Formula, Case, Theory, Remark, Initial-state contribution to the Si 2p core-level shift relative to the mean line position inside the defect-free Si [eV], Final-state contribution to the Si 2p core-level shift relative to the mean line inside defect-free Si [eV]
structural model 3 of SiO2 on (001)-oriented Si, Si atom (bonded to 3 Si at 2.37 to 2.42 Å; 1.9 Å from the defect's centre; 3.9 Å into the Si from the interface) at a Si vacancy (charge +1; spin moment 1 μB; 4.8 Å into the Si from the interface) in a stack, PBEsol ΔSCF on HSE06 geometries, atoms' shifts narrowly missed their lab check; one small model of the interface; the frozen core made Si's shifts 12% too large in test molecules, 0.83, -0.38